Simulation summary

compound & system & functional & remark & result \\
\hline
hexagonal lanthanum sesquioxide & zirconium-on-lanthanum substitution next to an oxygen interstitial, charge -1, C3 but nearly C3v symmetry & r2SCAN & - & O–Zr bond length at the defect 1.930 Å; total spin magnetic moment 0 μ_B \\
monoclinic ZrO$_{2}$(-111) hydroxylated to 4.5 bridged OH groups/nm² & surface O atom (bonded to Zr, and to Zr of the adsorbate; 0.4 Å above the adsorbate-free surface's top heavy atom) beside the adsorbed product of the step O-Zr(C5H5)(NMe2)2* + O3 → O-Zr(NMe2)2(C5H5O3)* (earlier: ZrCp(NMe2)3 binds at O-H and loses NMe2 as HNMe2), areal coverage of 0.75 per square nanometer & r2SCAN+rVV10 & the product may have lower forms & bond length d(O-Zr) 2.06 Å; O–Zr(ads) bond length 1.89 Å \\